crystal; space group; method; remark; net spin moment [μB/atom]
SrNb2O6; Pbcn; HSEsol; -; 0.00
monoclinic Lu₈Al₄C₉; P2/m; DFT-r2SCAN; the magnetic order is undecided; 0.03